Calculated properties

Within PBE, BeFeNi2 (space group P4/mmm) is found to have a volume per atom of 10 Å³/atom.
Br2CuFV (space group P2/m) (at 10 GPa) was studied in r2SCAN, where its volume per atom equals 18 Å³/atom.
Within LDA, β-diniobium nitride (space group P-31m) (-3.6% biaxial strain in the (0001) plane) is found to have a volume per atom of 12 Å³/atom.
Within GFN1-xTB (tight binding), CGeSi10 (space group Cm) is found to have a volume per atom of 20 Å³/atom.